Computed values

r2SCAN+rVV10 gives a substrate-free film of 6 cation layers cut parallel to (0001) from a wurtzite-type GaN crystal (P63mc) (2×2 cell, with 2 × (F⁻ added on the positive face and H⁺ added on the negative face) per 35 Å² cell) (remark: not checked against measurements) a mean F bond length, 1-cation site, positive polar surface of 1.79 Å, a mean Bader charge on F coordinated by 1 cation(s), positive face of the polarisation of -0.76 e, an average bond length d_avg of F coordinated to 2 metal atoms at the surface with positive polarization charge of 2.06 Å, an average Bader charge on F atoms bonded to 2 cations at the positively polarized surface of -0.77 e, an average bond length d_avg of N coordinated to 3 metal atoms at the surface with positive polarization charge of 1.94 Å and an average Bader charge on N atoms bonded to 3 cations at the positively polarized surface of -1.54 e.